First-principles data

r²SCAN+rVV10 run on H/Si(110) surface, H-covered everywhere but the reaction site, reaction SiHCl3(g) → SiCl3* + H* (dissociative adsorption) at two bonded surface atoms (bare Si and bare Si), surface supercell of 1.25 nm² (remark: this method missed its lab check on barriers) finished: Ea (relative to the adsorbed state) = 0.55 eV, ΔE‡ measured from the infinitely separated reactants = 0.17 eV, ΔE‡_rev = 2.46 eV, maximum uphill energy along the reaction pathway, from any state to any later one = 0.55 eV
HSE06-D3(BJ)//r²SCAN+rVV10 run on methylated a-SiO₂ slab modeling SiOCH, bearing 2.8 Si-CH₃ groups and 1.4 OH groups per nm², reaction C3H9OSi* + H* → C3H10OSi at a full inhibitor layer of hexamethyldisilazane (bound by SiMe3(NHSiMe3) + H* → SiC3H9* + SiC3H11N; 0.7 per nm²), supercell area of 1.45 nm² (remark: r2SCAN+rVV10 missed its lab check on layers' densities and losses; from a constrained structure, not a true saddle; one patch of a glass that a learned potential made; the products lie above the transition state; the saddle may be that of another motion; the slab may have a lower form) finished: activation energy Ea = 5.80 eV